First-principles data

RbRuF6 in R-3m, No. 166
functional: PBEsol+U+SOC
magnetization M: 0.37 μB per atom

C8H6Se2 in P21/c, No. 14
functional: GW (G₀W₀@PBEsol)
computed band gap Eg: 3.93 eV

SbN2F5 in Immm, No. 71
functional: r2SCAN+D3(BJ)
E_form: -1.82 eV per atom

Nb3Co3Al2 in R32, No. 155
functional: N12
computed band gap Eg: 0.00 eV

K2MnCl4Br2 in I4/mmm, No. 139, [001] axis strained uniaxially by +1.2%
functional: PBEsol
computed band gap Eg: 0.72 eV

MgMn2PbO6 in R3, No. 146
functional: vdW-DF-cx
magnetization M: 0.60 μB per atom

gamma-MoC in P-6m2, No. 187, +1.5% biaxial strain parallel to (0001)
functional: SCAN
computed band gap Eg: 0.00 eV
experiment: unstrained MoC (phase not stated): band gap 0 eV (a metal, no gap)

MgZrPd in P-62m, No. 189
functional: SevenNet-l3i5 (machine-learned potential)
incompressibility: 103 GPa

BaCoC2O6 in R-3m, No. 166, FM state
functional: AM05
magnetization M: 0.30 μB per atom

SiPd2 in I4/mmm, No. 139, +2.25% shear deformation between [100] and [001]
functional: LDA
remark: doubtful
average band velocity magnitude at EF: 7.649 10⁵ m/s

BGa2Sb3As6 in P3m1, No. 156
functional: HSE06+D3(BJ)
remark: doubtful: it includes the strain energy of another functional's geometry
E_form: 0.15 eV per atom

ordered Ge0.125Si0.875 in R-3m, No. 166, +0.8% biaxial strain parallel to (0001)
functional: HSE06
volume: 21.9 Å³/atom

Ga2B3NAs4 in R3m, No. 160, in the unit cell of Ga2B3NP4
functional: r2SCAN
electronic DOS in a window of about ±0.2 eV centered on the Fermi energy: 0.090 states/eV per atom

AuAg6 in R-3m, at 7.5 GPa
functional: r2SCAN
volume: 16.5 Å³/atom

Sb2O3 in P21/m, No. 11, under 2 GPa
functional: rev-vdW-DF2
remark: doubtful
harmonic mean of the directional hole effective masses: 1.195 m₀

Pb5HgSe3Te3 in P3m1, No. 156
functional: PBEsol
harmonic mean of the directional hole effective masses: 0.316 m₀

wurtzite-derived Mg2PN3, [010] axis strained uniaxially by +1.2%
functional: HSE06
computed lowest direct band-gap energy E_dir: 5.800 eV
E_strained − E_unstrained: 1.034 meV per atom
uniaxial stress σ (positive in tension): 2.679 GPa

La2CoAlO6 in R-3, No. 148
functional: r2SCAN
volume: 10.9 Å³/atom

In2O3 in Cmc21, No. 36
functional: LDA
electron band mass: 0.27 m₀
experiment: In2O3 (cubic, Ia-3): electron mass 0.3 m_e

Al4SiC4 in P63mc, at 4.5 GPa
functional: PBEsol
harmonic mean of the directional hole effective masses: 1.097 m₀

Sc2CoCrO6 in R-3, No. 148
functional: HSE06
magnetization M: 0.30 μB per atom

Rb3CoH6 in Fm-3m, No. 225, (111) plane strained biaxially by +2.4%, remaining dimensions unchanged
functional: B1WC
computed lowest direct band-gap energy E_dir: 3.780 eV
median photon energy hν for optical transitions: 8.551 eV

ordered Cs2Se0.25S0.25Te0.5 in P2/m, No. 10
functional: SCAN+rVV10
electron band mass: 0.33 m₀

MoSeTe in P3m1, No. 156
functional: rVV10
C44: 9.39 GPa
Poisson's ratio (Voigt–Reuss–Hill average): 0.274

Ta2MoGa2 in P4/mbm, No. 127
functional: TPSS
electronic DOS in a window of about ±0.2 eV centered on the Fermi energy: 0.284 states/eV per atom

BaAl2PbO6 in R-3, No. 148
functional: SevenNet-0 (machine-learned potential)
C44: 22.56 GPa
Poisson's ratio (Voigt–Reuss–Hill average): 0.296
longitudinal wave velocity of the polycrystalline aggregate: 5.039 km/s
transverse elastic wave velocity in the polycrystal: 2.711 km/s
Debye temperature from elastic constants: 362.8 K

Pb2MoO4 in I4/mmm, No. 139
functional: PBEsol
electronic DOS in a window of about ±0.2 eV centered on the Fermi energy: 0.407 states/eV per atom

Ca2NbIrO6 in Fm-3m, No. 225
functional: r2SCAN
remark: doubtful
harmonic mean of the directional hole effective masses: 1.472 m₀

Hf3NbN in Pm-3m, No. 221
functional: PET-OMat-S (machine-learned potential)
E_form: -0.74 eV per atom

Co6In5Al in Cmmm, No. 65
functional: r2SCAN
volume: 14.5 Å³/atom

Hf2Al in I4/mmm
functional: PET-OMat-S (machine-learned potential)
remark: without LO-TO splitting
ω_max(Γ): 259 cm^-1

ordered Cd0.5Hg0.25Zn0.25Se in Pm, No. 6
functional: r2SCAN0
computed band gap Eg: 1.95 eV